## Sn3(SO4)2(SeO4)4 [P-3]
r2SCAN+rVV10 results
ρ: 4.22 g/cc
energy relative to competing phases: 39 meV/atom
cohesive energy (E_coh): 4.02 eV atom⁻¹

## GeSb7 [Pm]
r2SCAN results
bulk modulus: 31 GPa